At the harmonic transition-state theory on optB88-vdW//rev-vdW-DF2 level, the reaction H2* → 2 H* on Si-terminated IrSi(011) (axes b < a < c) precovered with 7.6 Si per nm² (surface cell area 1.57 nm²) (remark: the same calculation in rev-vdW-DF2 missed its lab check on clean surfaces' barriers) shows a log10(k_f/s⁻¹) at 200 °C of 6.4, a log10(k_f/s⁻¹) at 300 °C of 7.0, a log10(k_f/s⁻¹) at 400 °C of 7.3, a log10 of the reverse rate constant in s⁻¹ at 300 °C, per site at unit coverages of 1.8 and a base-10 logarithm of the reactive sticking coefficient at 300 °C of -4.5.
According to B3LYP-D4/C-PCM, the first transition state in the aqueous cleavage of the Sn-O bond of Sn(OH)3-OZn(OH)(H2O)2 (a cluster model of an oxide of In, Ga, Zn or Sn, such as IGZO or ITO) by H2O2 (keeping its O-O bond) (3 further explicit waters, etchant at 1 mol/L, a path on which the metal first binds the new group; at this point: Sn-O forms) has a Sn–O distance to the leaving group of 2.088 Å, an imag. freq. (abs. value) of 73 cm^-1, a forming Sn–O bond distance of 3.203 Å and a forming bond–leaving group bond angle of 73 deg.
According to r2SCAN+rVV10, the reaction 1/2 N2(g) → N(surface) on initially bare NiSi(010), in the setting Pnma, whose b is the shortest axis, after adsorbing 7.1 N per nm² (1.13 nm² cell) (remark: not checked against measurements; a rebuilt layer, which a real surface needn't reach; the starting surface has a lower form) has a mean reaction energy between zero coverage and this coverage of -1.21 eV and an avg. reaction energy, initial coverage 3.5 nm⁻², final coverage as stated of -1.18 eV.
According to DD-r2SCAN, substitutional Nb on the Cd site in zinc-blende CdTe (total magnetization (μB): 1 for q = +2, 2 for q = +1) (remark: such values missed their lab check) has a vertical photoluminescence energy for electron capture at charge +2 of 1.37 eV and a vertical photoionization energy for hole emission from charge state +2 of 0.43 eV.